crystal  space group  functional  current spin polarisation (positive for majority spin) [%]  lowest Drude plasma frequency in any crystal direction [eV]  intraband plasma frequency maximised over crystal directions [eV]  ρλ [10⁻¹⁶ Ω m²]  resistivity × electron MFP, best axis [10⁻¹⁶ Ω m²]  ρ0λ along the worst transport axis [10⁻¹⁶ Ω m²]
Hf4MgN5  I4/m  r2SCAN  0.00  5.27  7.76  12.5  8.2  17.1
O15Sr3Ta5  P4/mbm  r2SCAN  0.00  1.22  3.42  49.3  21.8  134.0